A beryllium-on-gallium substitution in beta-Ga2O3 in C2/m (1 × 10²⁰ defects per cm³ on tetrahedral gallium sites, each of charge +1, excluding scattering by free electrons and holes) was studied in PBEsol (partly with r2SCAN force constants) + T-matrix and Boltzmann transport (remark: the same calculation in r2SCAN missed its lab check on dopants that give free carriers; the defect's scattering is probably a little low; the longest shear waves are probably too slow), where its average rate of phonon scattering by defects at 1 THz equals 1.4 ns⁻¹.